First-principles data

CdHoCsTe3 (Cmcm, No. 63), magnesium dopant on a holmium site (Mg_{Ho}), in the growth that favours it most / r2SCAN+rVV10 with HSE06 band edges (remark: further charges may be stable) / defect formation energy ΔHD,q (q = +1, EF = EV) 0.91 eV / defect formation energy ΔHD,q (q = 0, EF = EV) 0.67 eV / defect formation energy ΔHD,q (q = -1, EF = EV) 1.05 eV